Computed values

Task: estimate the DFT (PBEsol) result for MgHfH4 in P4/mmm.
Answer: phonon-limited (1/ρ)(dρ/dT) at T = 300 K 0.42 % per K

Q: What does r²SCAN+rVV10 give for cubic cadmium peroxide in Pa-3?
A: The heavier-carrier mean m* is 2.41 m0 and the ratio of the larger to the smaller of the average electron and hole effective masses is 1.99.

Task: estimate the r²SCAN, of the electrons alone, at long wavelengths result for 2H-copper scandium oxide in P63/mmc.
Answer: refractive index 2.350 and Δn 0.189

Q: What does a fit to the RPA's screening (on r²SCAN's bands) give for HgZn(SeCN)4 in I-4?
A: The inverse screening length is 1.18 Å⁻¹.